We ran r2SCAN on tetragonal Ti-W-Pd compound Ti4WPd3 [P4/mmm] and found that its optical dielectric constant (real part, 633 nm) is -2.8 and its imaginary part of the dielectric function at 633 nm is 19. When BaMg6Zn6 [Immm] is calculated with r2SCAN, the optical dielectric constant (real part, 633 nm) is -26 and the imaginary part of the dielectric function at 633 nm is 23. We ran r2SCAN on hexagonal Cu-Au-Zn compound Cu2Au3Zn3 [P-62m] and found that its optical dielectric constant (real part, 633 nm) is -10 and its imaginary part of the dielectric function at 633 nm is 10. We ran r2SCAN on orthorhombic ordered Sr0.5Ca1.5Au [Pmc21] and found that its optical dielectric constant (real part, 633 nm) is -11 and its imaginary part of the dielectric function at 633 nm is 12. When orthorhombic hafnium rhodium germanide (HfRhGe) [Pnma] is calculated with r2SCAN, the optical dielectric constant (real part, 633 nm) is 6.1 and the imaginary part of the dielectric function at 633 nm is 22. We ran r2SCAN on rhombohedral tin vanadium sulfide (SnVS2) [R-3m] and found that its optical dielectric constant (real part, 633 nm) is 0.72 and its imaginary part of the dielectric function at 633 nm is 6.9. We ran r2SCAN on CuAl6Si2 [P-62m] and found that its optical dielectric constant (real part, 633 nm) is -17 and its imaginary part of the dielectric function at 633 nm is 45. When tetragonal scandium gold antimonide (ScAu2Sb) [P4/mmm] is calculated with r2SCAN, the optical dielectric constant (real part, 633 nm) is -4.6 and the imaginary part of the dielectric function at 633 nm is 19. We ran r2SCAN on monoclinic Y-Ru-Ga compound Y3RuGa3 [C2/m] and found that its optical dielectric constant (real part, 633 nm) is 0.06 and its imaginary part of the dielectric function at 633 nm is 17. When tetragonal strontium gallium aluminum germanide (Sr2Ga3Al4Ge) [P-4m2] is calculated with r2SCAN, the optical dielectric constant (real part, 633 nm) is 8.1 and the imaginary part of the dielectric function at 633 nm is 27. We ran r2SCAN on tetragonal Ba-Rh-Ir-Sn compound Ba2RhIr3Sn4 [P-4m2] and found that its optical dielectric constant (real part, 633 nm) is -1.9 and its imaginary part of the dielectric function at 633 nm is 16. When trigonal Y3SbSe2 [P-3m1] is calculated with r2SCAN+rVV10, the optical dielectric constant (real part, 633 nm) is 2.1 and the imaginary part of the dielectric function at 633 nm is 5.0. When LaPtAl4 [Cmcm] is calculated with r2SCAN, the optical dielectric constant (real part, 633 nm) is -4.7 and the imaginary part of the dielectric function at 633 nm is 21. We ran r2SCAN+rVV10 on InSe [Pmmn] and found that its optical dielectric constant (real part, 633 nm) is 12 and its imaginary part of the dielectric function at 633 nm is 5.4. When MAX-phase Ti2GeC is calculated with r2SCAN, the optical dielectric constant (real part, 633 nm) is 4.9 and the imaginary part of the dielectric function at 633 nm is 18. We ran r2SCAN on tetragonal Zn-Ga compound Zn3Ga [I4/mmm] and found that its optical dielectric constant (real part, 633 nm) is -29 and its imaginary part of the dielectric function at 633 nm is 11.